formula	system	functional	remark	total cross section for ionization by electron impact at 8 eV [Å²]	total cross section for ionization by electron impact at 10 eV [Å²]	total cross section for ionization by electron impact at 12 eV [Å²]
gaseous ZrMe2	name: dimethylzirconium	binary-encounter-Bethe (BEB) theory on Hartree-Fock orbitals with an ωB97M-V threshold	not checked against measurements; a ground state's spin is unsure	0.639	1.46	2.56